{"compound": "MgNiPt₆", "space_group": "P4/mmm", "method": "DFT (r2SCAN)", "average Mg Bader charge [e]": 1.66, "average Ni Bader charge [e]": 0.57, "average Pt Bader charge [e]": -0.37}
{"compound": "Pt3In2Ga2", "space_group": "C2/m", "method": "DFT (r2SCAN)", "average Pt Bader charge [e]": -0.99, "average In Bader charge [e]": 0.76, "average Ga Bader charge [e]": 0.73}
{"compound": "Hf₄Bi₃Te", "space_group": "Pmmn", "method": "r2SCAN+rVV10", "average Hf Bader charge [e]": 1.00, "average Bi Bader charge [e]": -0.96, "average Te Bader charge [e]": -1.13}
{"compound": "Ba₃FeSbO₇", "space_group": "I4mm", "method": "r2SCAN+U", "average Ba Bader charge [e]": 1.56, "average Fe Bader charge [e]": 1.83, "average Sb Bader charge [e]": 3.04, "average O Bader charge [e]": -1.36}
{"compound": "C20H30N2O6P2", "space_group": "P-1", "method": "r2SCAN+rVV10", "average C Bader charge [e]": 0.11, "average H Bader charge [e]": 0.06, "average P Bader charge [e]": 3.61, "average O Bader charge [e]": -1.43, "average N Bader charge [e]": -1.30}
{"compound": "HoNi₁₀Si₂", "space_group": "P4/nmm", "method": "DFT (r2SCAN)", "average Ho Bader charge [e]": 1.66, "average Ni Bader charge [e]": -0.24, "average Si Bader charge [e]": 0.38}
{"compound": "Y₆PdSb₂", "space_group": "P6̄2m", "method": "r2SCAN+rVV10", "average Y Bader charge [e]": 1.26, "average Pd Bader charge [e]": -3.11, "average Sb Bader charge [e]": -2.24}
{"compound": "LiMnIn₄Se₈", "space_group": "R3m", "method": "r2SCAN+rVV10", "average Li Bader charge [e]": 0.88, "average Mn Bader charge [e]": 1.22, "average In Bader charge [e]": 1.24, "average Se Bader charge [e]": -0.88}